DFT results

Compound & System & Functional & Remark & ¹⁷O quadrupolar coupling constant C_Q [MHz] \\
\hline
InGaZnO4 quenched into the amorphous state at 270 K ps⁻¹ & O atom (bonded to 3 In and 1 Zn at 1.94 to 2.33 Å), pristine structure from quench run 5 & HSE06 on r²SCAN geometries & such values missed their lab check; a learned potential made the glass & 2.09 \\